formula, space group, system, theory, calculated band gap [eV], experiment
MgHgS2, "P-4m2, no. 115", "(001) biaxial strain, ε∥ = -3.6%, ε⊥ = 0", GW (G0W0@PBE), 2.20, -
CdI2-type HfS2, -, -, HSE06@PBE, 1.75, band gap 1.96 eV (n-type)